Computed values

## GaAl3P3Sb [Amm2]
BEEF-vdW results
lowest ω_opt(Γ) (< 0 if imaginary): 66.46 cm-1

## ZrPtGe [P21/m]
PET-OMat-S (machine-learned potential) results
lowest ω_opt(Γ) (< 0 if imaginary): 64.38 cm-1

## 1T-HfS2, at 4 GPa
r2SCAN+D3(BJ) results
lowest ω_opt(Γ) (< 0 if imaginary): 172.5 cm-1
average lattice thermal conductivity at room temperature: 17.35 W/mK
basal-plane (⊥ c) lattice thermal conductivity at room temperature: 22.43 W/mK
κ_ph ∥ c at room temperature: 7.176 W/mK
mean phonon thermal conductivity κ_ph at room temperature, excluding phonon-isotope scattering: 17.55 W/mK

## LaYCdZn [P4mm]
MACE-MPA-0 (machine-learned potential) results
lowest ω_opt(Γ) (< 0 if imaginary): 70.85 cm-1

## Y2Mn2CoRuGe4 [C222]
MACE-MPA-0 (machine-learned potential) results
lowest ω_opt(Γ) (< 0 if imaginary): 64.66 cm-1

## BeHgS2 [Cm]
PBEsol results
lowest ω_opt(Γ) (< 0 if imaginary): 23.81 cm-1

## Ga7AlN5As3 [P3m1], -4.5% biaxial strain in the (0001) plane, other dimensions held
r²SCAN results
lowest ω_opt(Γ) (< 0 if imaginary): 27.57 cm-1

## Ac2O3 [P-3m1], at 8 GPa
PBEsol results
lowest ω_opt(Γ) (< 0 if imaginary): 89.09 cm-1

## PbO2 [I41/amd], -1.5% biaxial strain in the (100) plane
r²SCAN results
lowest ω_opt(Γ) (< 0 if imaginary): 91.66 cm-1

## Nb3Pt4 [I4/mmm]
HSE06 results
lowest ω_opt(Γ) (< 0 if imaginary): 67.39 cm-1

## InGa2B2As5 [R3m], at 3 GPa
r²SCAN results
lowest ω_opt(Γ) (< 0 if imaginary): 35.35 cm-1

## CsRb2At3 [P-3m1], +1% biaxial strain in the (0001) plane
r²SCAN results
lowest ω_opt(Γ) (< 0 if imaginary): 29.78 cm-1
average electronic part of the relative permittivity: 2.879
directionally averaged long-wavelength refractive index: 1.697
birefringence (n_e − n_o): 0.000

## Hf5Ag [P4/mmm]
r²SCAN results
lowest ω_opt(Γ) (< 0 if imaginary): 52.05 cm-1

## CuCd2GaSe4 [I-4], -3.6% biaxial strain in the (110) plane
HSE06 results
lowest ω_opt(Γ) (< 0 if imaginary): 46.19 cm-1

## GaSnSb [P-3m1], +1.5% uniaxial strain along [1-100]
PBEsol results
lowest ω_opt(Γ) (< 0 if imaginary): 28.92 cm-1

## RbBaHgAs [F-43m]
PBEsol results
lowest ω_opt(Γ) (< 0 if imaginary): 50.81 cm-1
birefringence (n_e − n_o): 0.000